{"formula": "In3ScS6", "sg": "R3, No. 146", "case": "substitutional antimony impurity at the sulfur site (site 2 of 2), 1 in 18", "xc": "HSE06", "remark": "doubtful: it includes the strain energy of another functional's geometry", "energy of substitution [eV]": 2.76}
{"formula": "Ni4La2GeP3", "sg": "Cmm2, No. 35", "case": "substitutional arsenic impurity at the phosphorus site (site 3 of 3), 1 in 9", "xc": "GAM", "remark": "doubtful: it includes the strain energy of another functional's geometry", "energy of substitution [eV]": 0.34}
{"formula": "Ge3N4", "sg": "I41/amd", "case": "Fe substituting for Ge (4-fold site), 1 in 12", "xc": "r2SCAN", "energy of substitution [eV]": 1.82}
{"formula": "SnLa2SrO6", "sg": "R-3, No. 148", "case": "substitutional barium impurity at the strontium site, 1 in 4", "xc": "PBEsol+D3", "remark": "doubtful: it includes the strain energy of another functional's geometry", "energy of substitution [eV]": 0.98}
{"formula": "W3NbS5Te3", "sg": "P3m1, No. 156", "case": "substitutional phosphorus impurity at the sulfur site (site 3 of 5), 1 in 15", "xc": "rVV10", "energy of substitution [eV]": 1.27}
{"formula": "BiInNi2", "sg": "P-6m2, No. 187", "case": "substitutional antimony impurity at the bismuth site (site 1 of 2), 1 in 9", "xc": "HSE06", "remark": "doubtful: it includes the strain energy of another functional's geometry", "energy of substitution [eV]": -0.69}
{"formula": "Zn4Y3Mg", "sg": "R-3m, No. 166", "case": "substitutional indium impurity at the magnesium site, 1 in 4", "xc": "r2SCAN", "energy of substitution [eV]": -0.16}
{"formula": "LaZnC", "sg": "C2/m", "case": "Al substituting for Zn, 1 in 8", "xc": "HSE06", "remark": "doubtful: it includes the strain energy of another functional's geometry", "energy of substitution [eV]": -0.32}
{"formula": "Sr2As", "sg": "I4/mmm, No. 139", "case": "substitutional phosphorus impurity at the arsenic site, 1 in 10", "xc": "r2SCAN", "energy of substitution [eV]": 0.31}
{"formula": "AlB2-type YSi2", "case": "substitutional germanium impurity at the silicon site, 1 in 16", "xc": "r2SCAN", "energy of substitution [eV]": 0.13}
{"formula": "VNb3Ta2N6", "sg": "P-6m2, No. 187", "case": "substitutional lead impurity at the niobium site (site 2 of 2), 1 in 12", "xc": "r²SCAN+SOC", "energy of substitution [eV]": 7.26}
{"formula": "HgCu2SiS2Se2", "sg": "Fmm2, No. 42", "case": "substitutional germanium impurity at the silicon site, 1 in 4", "xc": "PET-OMat-S (machine-learned potential)", "energy of substitution [eV]": 0.57}